VO (space group R3m) by r2SCAN+U+rVV10 -> calculated smallest direct gap 1.81 eV
K₄ScCr₂F₁₂ (space group Cm) by r2SCAN+U -> E_form -3.29 eV/atom
Na₅Co₃O₈ (space group P1) by r2SCAN+U -> E_form -1.36 eV/atom
ZnSiAs₂ (space group Pna2₁) by r²SCAN -> E_form -0.27 eV/atom [measured: ZnSiAs2 (I-42d): formation enthalpy = -92.9 kJ/mol]
NaZnP (space group P4/nmm) by DD-RSH-CAM with spin-orbit coupling -> calculated energy band gap 2.14 eV
LiLaO₂ (space group Cmcm) by r²SCAN -> magnetic moment 0.00 μB/atom
FeBe₄Ga (space group F-43m) by PBEsol+DMFT at 600 K with a fixed double counting, paramagnetic -> paramagnetic DMFT band gap 0.0 eV, DMFT mass enhancement 1.5, Sommerfeld coefficient γ per formula unit from DMFT 13.5 mJ/(mol K²), largest DMFT instantaneous local moment m_inst along the spin quantisation axis 1.70 μ_B, maximum persistent local moment μ_loc (one Cartesian component, paramagnetic DMFT) 0.5 μ_B
KBiHfS₄ (space group Pmm2) by r2SCAN+rVV10 -> crystal density 4.63 g/cc, formation energy ΔEcp relative to the most competing phases 18 meV atom⁻¹, E_coh per atom 4.51 eV/atom
ilmenite-type NaMnCl₃, bands: pbesol by constrained RPA (on PBEsol's bands without spin) -> constrained-RPA on-site interaction U for the frontier d manifold 4.6 eV, JH (cRPA, frontier d bands) 0.50 eV, frontier d-band interaction-to-bandwidth ratio U/W (cRPA) 4.59, ratio of the intersite electron-transfer energy cost to the hopping-induced orbital broadening 15.32
LiIn₂ (space group F-43m) by r²SCAN -> magnetic moment 0.00 μB/atom
V₂O₅ (space group P2₁/m) by r2SCAN+rVV10 -> E_form -2.46 eV/atom [measured: V2O5 (orthorhombic, Pmmn): formation enthalpy = -1558 kJ/mol (298 K)]
paraelectric Sn₂P₂S₆ by HSE -> calculated smallest direct gap 2.41 eV